AgCd2Pd (space group No. 225)
functional: DFT-r2SCAN
magnetic moment: 0.0 μB/atom

CuLi2Pb (space group No. 216)
functional: DFT-r2SCAN
theoretical bandgap: 0.0 eV